According to ωB97X-D3(BJ), the pre-reactive complex in the gas-phase reaction of Si(OCH<sub>3</sub>)<sub>3</sub>(CH<sub>2</sub>CH<sub>2</sub>CH<sub>3</sub>) with HOSiH<sub>2</sub>OSiH<sub>2</sub>OH to give Si(OCH<sub>3</sub>)<sub>2</sub>(CH<sub>2</sub>CH<sub>2</sub>CH<sub>3</sub>)(OSiH<sub>2</sub>OSiH<sub>2</sub>OH) and CH<sub>3</sub>OH (singlet; path: proton relay through the neighboring OH; second reactant: a molecular model of a pair of neighbouring silanols; surface modeled: silica) has a Si–O distance (bond formed in the reaction) of 3.99 Å, a Mayer bond order of the Si–O bond formed in the reaction of 0.00, a H-O distance, shorter of the reaction's new bonds of 1.80 Å, a bond order from Mayer analysis of the shorter H–O bond formed on going from reactants to products of 0.04, a bond distance d_H–O of the longer bond created by the reaction of 4.05 Å and a MBO of the longer H–O bond formed by the reaction of 0.00.
At the PBEsol (partly with r²SCAN force constants) + T-matrix and Boltzmann transport level, Mo on Ge's site in diamond-cubic Ge [Fd-3m] (neutral, 2 unpaired electrons, 1e20 defects/cm³) (remark: the same calculation in r2SCAN missed its lab check; leaves out scattering by the defect's spin or reorientation; from a small supercell, whose images affect the defect strongly; the host's gap nearly or wholly closes in this functional) shows a mean inverse phonon lifetime at 0.5 THz from defect-induced force-constant changes alone of 0.094 ns⁻¹, a mean inverse phonon lifetime at 1 THz from defect-induced force-constant changes alone of 2.0 ns⁻¹, a mean inverse phonon lifetime at 1.5 THz from defect-induced force-constant changes alone of 31 ns⁻¹, a mean inverse phonon lifetime at 2 THz from defect-induced force-constant changes alone of 110 ns⁻¹, a mean inverse phonon lifetime at 3 THz from defect-induced force-constant changes alone of 66 ns⁻¹ and a mean inverse phonon lifetime at 4 THz from defect-induced force-constant changes alone of 4.9 ns⁻¹.